First-principles data

Formula & Case & Functional & C–C bond length at the defect [angstrom] & Shortest P–C bond length at the defect [angstrom] \\
\hline
4H-silicon carbide & phosphorus-carbon pair (P$_{Si}$–C$_{i}$), 4H host, defect with charge 0 and Cs point-group symmetry & PBEsol at r2SCAN's lattice & 1.402 & 1.675 \\